formula & symmetry & method & Cu c-axis RMS displacement at 298 K [angstrom] & square root of the mean-square displacement (MSD) of Cu along an axis normal to c at 298 K [angstrom] & Ta c-axis RMS displacement at 298 K [angstrom] & square root of the mean-square displacement (MSD) of Ta along an axis normal to c at 298 K [angstrom] & Nb c-axis RMS displacement at 298 K [angstrom] & square root of the mean-square displacement (MSD) of Nb along an axis normal to c at 298 K [angstrom] \\
\hline
Cu6TaNbTe8 & P-4m2 & r²SCAN+rVV10 & 0.115 & 0.115 & 0.084 & 0.084 & 0.083 & 0.083 \\